## GaV5F24 (P-1)
r2SCAN+rVV10 results
net magnetization: 0.00 μB/atom

## GaSiAs (Cmc2_1, #36)
r2SCAN+rVV10 results
volume: 21.7 Å3/atom

## Ca3SbN (P6_3/mmc, #194)
DFT-r2SCAN results
compression modulus: 57 GPa

## Cd3SnSF6 (R3m)
r2SCAN+rVV10 results
volume: 15.0 Å3/atom

## RbKTa2Te2O12 (Imm2, #44)
DFT-r2SCAN results
net magnetization: 0.00 μB/atom

## Hf3TiO6 (Cmm2)
DFT-r2SCAN results
volume: 10.6 Å3/atom

## ReCo (P-6m2, #187)
DFT-r2SCAN results
shear modulus: 118 GPa
modulus of elasticity in tension: 309 GPa

## NaLi2Ti8Ga7Al2 (P4/nmm)
r2SCAN+rVV10 results
surface energy γ of the lowest-energy face in its most stable termination: 0.22 J m-2
work function ϕ of the energetically favoured termination of the easiest-to-form crystal face: 2.48 eV